Calculated properties

crystal; case; method; remark; result
bare monoclinic HfO2(001); ordered monolayer of the alcohol C18H38O (R-OH → RO* + H*, R = octadecyl, H* on a surface anion); rev-vdW-DF2; this kind of calculation missed its lab check; grafting density σ with the lower energy per molecule (tested at 2.53 and 3.79) 2.53 molecules/nm²
amorphous Si3N4 surface with 4.3 NH2 nm⁻² and 4.3 NH nm⁻²; "reaction N-H* + MoCl5 → N-MoCl4* + HCl at a full inhibitor layer of pinacolborane (bound by HBpin + H* → BC6H12O2* + H2; 1.7 per nm²), less one molecule per cell,, 1.16 nm² cell"; rev-vdW-DF2//r²SCAN+rVV10; "not checked against measurements; its edge-sharing tetrahedra may be unusually reactive; one patch of a glass that a learned potential made; the slab has a lower form"; "saddle-point energy relative to the isolated reactants -0.90 eV; reaction barrier from the adsorbed state 0.56 eV; increase in TS energy caused by the inhibitor, relative to the uninhibited surface, each at its best site -0.07 eV; adsorbed-product state energy with respect to the isolated reactants -1.03 eV; reaction energy from the separated reactants to the separated products -0.69 eV"
interstitial H at the coincidence interface of Al3Sc(111) with Si-terminated 3C-SiC(111); one solute atom per 1.16 nm², matched at 4:13 surface cells, rotated by 13.9°, SiC strained by 4.1% and 4.1%; PBEsol; "not checked against measurements; an idealized interface, with no sites tried inside the SiC"; ΔE_seg for the preferred segregation site, vs an interstitial site in bulk Al3Sc (<0 = bound) -0.73 eV
one He atom on free-standing graphene with a six-atom hole (one ring) whose 6 rim atoms are replaced by N; at the transition state for passing through; r²SCAN+rVV10; -; "substrate deformation energy 0.00 eV; net magnetic moment 0.00 μ_B"